Ag2BaSiTe4 in I222, No. 23 was studied in DFT-PBE, where its enthalpy of formation equals -0.53 eV atom⁻¹. Within DFT-r2SCAN, Mg2Os4IrSi3 in R3m is found to have an enthalpy of formation of -0.27 eV atom⁻¹. U2Mn3FeGe4 in P4/nmm, No. 129 was studied in DFT-r2SCAN, where its enthalpy of formation equals -0.35 eV atom⁻¹. LiLaSbH in P-6m2, No. 187 was studied in DFT-PBE, where its enthalpy of formation equals -0.91 eV atom⁻¹. CsMgP in P63/mmc was studied in DFT-PBE, where its enthalpy of formation equals -0.49 eV atom⁻¹. Within DFT-r2SCAN, Rb2MnSe2 in Ibam is found to have an enthalpy of formation of -1.29 eV atom⁻¹. NaLuSi2O4(OH)4 in P1, No. 1 was studied in r2SCAN+rVV10, where its enthalpy of formation equals -2.37 eV atom⁻¹. ScMn2 Laves phase (ISPIN = 1) was studied in DFT-r2SCAN, where its enthalpy of formation equals 0.19 eV atom⁻¹.